First-principles data

With r2SCAN, we obtain for tetragonal Sn2Ni2Sr (1 0 0) (space group P4/nmm) (Sn2Ni2Sr-terminated, with Sn2Ni2Sr beneath) an electron work function of 3.9 eV.
Calculations on the (001) surface of YCuAs2 (space group P4/nmm) (ending in half a plane of As over Y) with r2SCAN yield an electron work function of 5.1 eV.